Simulation summary

| compound | system | method | remark | log10 of the net rate per site in s⁻¹ at 150 °C, for this reaction in the absence of competing ones | log10 of the net rate per site in s⁻¹ at 250 °C, for this reaction in the absence of competing ones | log10 of the net rate per site in s⁻¹ at 350 °C, for this reaction in the absence of competing ones |
|---|---|---|---|---|---|---|
| a-SiO2 (4.1 OH/nm²) | reaction Ru(tmm)(CO)3 → Ru(tmm)(CO)2* + CO (Ru(tmm)(CO)3 = tricarbonyl(trimethylenemethane)ruthenium) at a full inhibitor layer of butyl(dimethylamino)dimethylsilane (bound by SiMe2(nBu)(NMe2) + H* → SiC6H15* + C2H7N; 2.1 per nm²), less one molecule per cell,, 1.45 nm² supercell, gas pressure 10 Pa | transition-state theory on rev-vdW-DF2//r2SCAN+rVV10 | not checked against measurements; one patch of a glass that a learned potential made; the slab has a lower form; with estimated vibrations | -16.6 | -13.7 | -11.8 |